When S interface diffusion at the Cu(111) ∥ TaN(0001) CSL interface (WC-type TaN, Ta termination) (matched at 4:3 surface cells, rotated by 30°, TaN strained by -0.6% and -0.6%) is calculated with r2SCAN meta-GGA (remark: this method missed its lab check; an idealized interface; may depend on the cell's width), the Em of the substitutional S–Cu vacancy pair along [-101] is 0.72 eV and the Em of the substitutional S–Cu vacancy pair along [1-21] is 0.72 eV.